First-principles data

The S-F pair (S(C)–Fᵢ) in 4H-silicon carbide (minimum-energy configuration at every charge state) was studied in HSE06 (remark: a charge isn't stable at this strain; not checked against measurements), where its ε(0/-1) − E_VBM at -2% biaxial (001) strain equals 3.040 eV.
Within r²SCAN ΔSCF on HSE06 geometries, an O atom (bonded to 1 Si at 1.60 Å and 1 Hf at 2.06 Å with an angle of 103°; 2.6 Å from the defect's centre; 0.9 Å into the amorphous SiO2 from the interface) at interstitial H (charge -1; 1.1 Å into the orthorhombic HfO2 from the interface) in a stack of o-phase HfO₂(100) on an amorphous SiO₂ layer (remark: atoms' shifts narrowly missed their lab check; one small model of the interface; includes this model's interface dipole) is found to have an O 1s core-level binding-energy shift relative to the mean line inside the defect-free orthorhombic HfO₂ of -0.67 eV.
Within LDA, vacancy-compensated Ga-doped Pca2₁ Hf₀.₇₅Zr₀.₂₅O₂, Ga on 12.5% of cation sites and vacancies on 3.12% of O sites (0 GPa, Hf₂₁Zr₇Ga₄O₆₂ quasirandom supercell, single configuration, single domain, 1-axis on the long axis, 3-axis on the polarization vector as defined from cubic fluorite) (remark: not checked against measurements) is found to have an elastic stiffness coefficient c11 (Voigt notation) of 339 GPa, an elastic stiffness coefficient c22 (Voigt notation) of 371 GPa, an elastic stiffness coefficient c33 (Voigt notation) of 374 GPa, an elastic stiffness coefficient c23 (Voigt notation) of 130 GPa, an elastic stiffness coefficient c13 (Voigt notation) of 106 GPa and an elastic stiffness coefficient c12 (Voigt notation) of 135 GPa.
An O atom (bonded to 2 Ga and 1 Zn; 3.60 Å from the defect) at interstitial H (charge +1; as a hydroxyl; nearest metals Ga at 2.4 Å, Ga at 2.5 Å, Zn at 2.6 Å, Zn at 2.7 Å and Ga at 2.9 Å) in amorphous oxide with a metal composition of In:Ga:Zn = 1:3:6 was studied in LAK on r²SCAN geometries (remark: such values missed their lab check; a learned potential made the glass), where its electric quadrupole coupling constant C_Q of the O-17 nucleus equals 4.48 MHz.
Cleavage through a sheet of Rh on Ir sites in the (111) plane of Ir (Fm-3m) (3.91 Rh per nm² or 1 per 4 primitive cells of the plane, neutral cell, cut between atomic planes 2.22 Å apart, with Rh on the relaxed surface after cleaving) was studied in r2SCAN, where its q_Bader(Rh) equals 0.09 e, its d_min(Rh-Ir) equals 2.69 angstrom and its signed perpendicular distance Δz of Rh above the outermost atom of the host equals 0.03 angstrom.
Within HSE06-D3//r²SCAN+rVV10, WF6 adsorbed on fluorinated wurtzite ZnO(0001), with 5.6 bridging F per nm² (coverage 0.92 per nm², intact) (remark: not checked against measurements; the slab has an unscreened polarization field; at best metastable, as a reacted form is lower in r2SCAN+rVV10; a bond of the surface opens) is found to have an E_ads (negative for stable adsorption) of -1.04 eV.
Within PBE0-D3(BJ)//ωB97X-D3(BJ), the gas-phase dissociative electron attachment e⁻ + CrO2(OH)(OtBu) → CrO(OH)(OtBu)⁻ + O (remark: not checked against measurements; the double hybrid and the other functionals disagree) is found to have a 0 K thermochemical limit for the reaction of 2.43 eV.
outward O diffusion at the Si/Ti-terminated (131) facet of C54-TiSi₂ (axes a < b < c, 1.4 O atoms/nm², from its most stable site 2.15 to 4.3 Å deep to that up to 2.15 Å deep) was studied in rev-vdW-DF2 (remark: not checked against measurements; a lower route may have been missed; not the effective barrier, as the route passes a lower minimum that would trap the atom), where its ETS − EIS without zero-point energy equals 0.46 eV.